Calculated properties

Calculations on ZrMnSi in Pnma with the RPA on formation and cohesion (on r²SCAN's orbitals) yield a cohesive energy in the random-phase approximation of 5.01 eV/atom.